{"compound": "low-cristobalite SiO2 (101) facet terminated by single silanols at 4.9/nm²", "system": "V atom (in ClHO2V; bonded to 2 O and Cl, and to O of the surface) of the adsorbed product of the step O-VOCl2* + H2O → O-VOCl(OH)* + HCl (earlier: VOCl3 binds at O-H and loses Cl as HCl), surface coverage 0.61 nm⁻²", "method": "PBEsol ΔSCF on r²SCAN+rVV10 geometries", "remark": "not checked against measurements; the product may have lower forms; less sure, as electrons probably drifted into a level that the hole pulls down; less sure for a transition metal in a compound", "core-level V 2p3/2 binding-energy shift (relative to V bonded to O and 3 Cl in gaseous VOCl3) [eV]": -0.99}